First-principles data

compound	symmetry	functional	result
Sc3Zn4Ga4	Immm, No. 71	r²SCAN	Ga 4p orbital occupancy per atom 2.9; centre of gravity of the occupied Ga 4p states with respect to the Fermi energy -3.19 eV
Zr10Ga6N	P-31m, No. 162	r²SCAN	N 2p orbital occupancy per atom 4.1; centre of gravity of the occupied N 2p states with respect to the Fermi energy -4.53 eV